{"compound": "BaPdCdGa", "space_group": "R3m", "system": "+2% axial strain in the [0001] direction", "method": "PET-OMAD-S (machine-learned potential)", "mean atomic volume [A^3/atom]": 26}
{"compound": "Zr3STe5", "space_group": "P3m1", "method": "BEEF-vdW", "mean atomic volume [A^3/atom]": 31}
{"compound": "MoPt2-type CrNi2", "space_group": "Immm", "method": "r²SCAN", "mean atomic volume [A^3/atom]": 11}
{"compound": "Hf5C2Ge2Sn", "space_group": "R3m", "method": "HSE06", "mean atomic volume [A^3/atom]": 21}
{"compound": "ordered Hg0.2Zn0.8Te", "space_group": "R3m", "system": "+3% axial strain in the [1-100] direction", "method": "r²SCAN", "mean atomic volume [A^3/atom]": 30}
{"compound": "TiPt2Ag", "space_group": "I4/mmm", "method": "r²SCAN", "mean atomic volume [A^3/atom]": 15}
{"compound": "RhPtAl2", "space_group": "Fm-3m", "method": "r²SCAN", "mean atomic volume [A^3/atom]": 14}
{"compound": "LaNi2Si2", "space_group": "I4/mmm", "method": "PET-OMAD-S (machine-learned potential)", "mean atomic volume [A^3/atom]": 16}